formula	symmetry	system	method	remark	result
Mg2CdZnO4	P3m1	(11-20) surface, 8.3 Å film	DFT-PBEsol	-	mean distance to the nearest neighbour 1.956 Å; distance between the film's outermost nuclei 7.288 Å; shortest distance between two atoms 1.851 Å
Pd₂Co₂Fe	C2/m	(100)-oriented surface, d_slab = 10.9 Å	DFT-PBEsol	-	mean distance to the nearest neighbour 2.456 Å; distance between the film's outermost nuclei 9.786 Å; shortest distance between two atoms 2.368 Å
Ag₃Sb	Pmmn	(100)-oriented surface, d_slab = 9.8 Å	DFT-PBE	-	mean distance to the nearest neighbour 2.943 Å; distance between the film's outermost nuclei 7.397 Å; shortest distance between two atoms 2.917 Å
Cu₂SrAs₂	I4/mmm	(100)-oriented surface, d_slab = 6.2 Å	DFT (r2SCAN)	-	mean distance to the nearest neighbour 2.546 Å; distance between the film's outermost nuclei 4.595 Å; shortest distance between two atoms 2.374 Å
2H-NbS₂	-	2D sheet, 5-layer-thick film	PBE+D3(BJ)	-	mean distance to the nearest neighbour 2.467 Å; height between the outermost atoms 27.08 Å; mean spacing of the layers 5.985 Å
rock-salt SrS	Fm-3m	(110) surface, 6.4 Å film	DFT-PBE	-	mean distance to the nearest neighbour 2.971 Å; distance between the film's outermost nuclei 4.215 Å; shortest distance between two atoms 2.937 Å
Zr3NbC4	R-3m	(11-20) surface, 8.2 Å film	DFT-PBE	-	mean distance to the nearest neighbour 2.212 Å; distance between the film's outermost nuclei 6.489 Å; shortest distance between two atoms 2.085 Å
rutile SnO₂	P4₂/mnm	(001)-oriented surface, d_slab = 4.8 Å	DFT (r2SCAN)	-	mean distance to the nearest neighbour 1.968 Å; distance between the film's outermost nuclei 3.369 Å; shortest distance between two atoms 1.954 Å
Co₂NbScSb₂	R3m	(11-20)-oriented surface, d_slab = 4.2 Å	DFT (LDA)	-	mean distance to the nearest neighbour 2.340 Å; distance between the film's outermost nuclei 2.599 Å; shortest distance between two atoms 2.201 Å
zinc-blende BP	-	(110)-oriented surface, d_slab = 16.1 Å	DFT-PBE	-	mean distance to the nearest neighbour 1.947 Å; distance between the film's outermost nuclei 14.73 Å; shortest distance between two atoms 1.895 Å
GaInSe₂	P-3m1	2D sheet, number of layers: 1	PBE+D3(BJ)	-	mean distance to the nearest neighbour 2.573 Å; height between the outermost atoms 5.133 Å; lattice constant a 3.891 Å
BaCu2Ga	R-3m	(11-20) surface, 8.7 Å film	DFT-PBE	-	mean distance to the nearest neighbour 2.672 Å; distance between the film's outermost nuclei 7.155 Å; shortest distance between two atoms 2.463 Å
PbTl₃	P6₃/mmc	(0001)-oriented surface, d_slab = 11.2 Å	DFT (LDA)	-	mean distance to the nearest neighbour 3.317 Å; distance between the film's outermost nuclei 8.349 Å; shortest distance between two atoms 3.306 Å
NbZrHfTe₆	Cm	2D sheet, number of layers: 1	PBE+D3(BJ)	-	mean distance to the nearest neighbour 2.842 Å; height between the outermost atoms 3.714 Å; lattice constant a 3.793 Å; lattice constant b 19.73 Å
CrBe₂	P6₃/mmc	(10-10)-oriented surface, d_slab = 3.6 Å	DFT-PBE	doubtful	mean distance to the nearest neighbour 2.056 Å; distance between the film's outermost nuclei 2.358 Å; shortest distance between two atoms 2.020 Å
Ru2GeSi	-	(100) film, about 10 Å thick, with Pb for the outermost Ge	DFT-PBE	-	mean distance to the nearest neighbour 2.463 Å; height between the outermost atoms 9.373 Å; distance from a replaced site to the nearest atom of the rest of the film 2.806 Å
Ni₂GeSi	P2₁	(100)-oriented surface, d_slab = 4.6 Å	DFT-PBEsol	-	mean distance to the nearest neighbour 2.328 Å; distance between the film's outermost nuclei 3.203 Å; shortest distance between two atoms 2.268 Å
SnHfO₄	Cmmm	(100)-oriented surface, d_slab = 6.8 Å	DFT (r2SCAN)	-	mean distance to the nearest neighbour 1.997 Å; distance between the film's outermost nuclei 6.302 Å; shortest distance between two atoms 1.946 Å
ZnMgO₂	P3m1	(11-20)-oriented surface, d_slab = 4.9 Å	DFT-PBE	-	mean distance to the nearest neighbour 1.922 Å; distance between the film's outermost nuclei 3.332 Å; shortest distance between two atoms 1.885 Å
Al₅V₂	P4/mbm	(100)-oriented surface, d_slab = 13.4 Å	DFT-PBEsol	-	mean distance to the nearest neighbour 2.631 Å; distance between the film's outermost nuclei 12.55 Å; shortest distance between two atoms 2.578 Å
Cd5SSe2Te2	R3m	(11-20) surface, 8.9 Å film	DFT-PBE	-	mean distance to the nearest neighbour 2.640 Å; distance between the film's outermost nuclei 7.630 Å; shortest distance between two atoms 2.503 Å
Al₂Ga₃Sb₅	-	thin film exposing the (11-20) face, film thickness ~9 Å, {110}-oriented with respect to the parent cubic axes, As in place of the outermost Sb	DFT-PBE	-	mean distance to the nearest neighbour 2.555 Å; height between the outermost atoms 6.667 Å; distance from a replaced site to the nearest atom of the rest of the film 2.478 Å
L12 Fe3Ga	Pm-3m	(111) surface, 8.3 Å film	DFT-PBEsol	-	mean distance to the nearest neighbour 2.479 Å; distance between the film's outermost nuclei 6.656 Å; shortest distance between two atoms 2.457 Å
NaLiV2O6	C2/c	(001) surface, 8.0 Å film	DFT-PBEsol	-	mean distance to the nearest neighbour 1.789 Å; distance between the film's outermost nuclei 7.000 Å; shortest distance between two atoms 1.628 Å